{"formula": "LiMgAs", "sg": "F-43m", "case": "(100) surface", "xc": "DFT (r2SCAN)", "ionization potential (IP) [eV]": 4.18}
{"formula": "ilmenite-type GeMgO3(0001) surface", "xc": "DFT (r2SCAN)", "ionization potential (IP) [eV]": 5.84}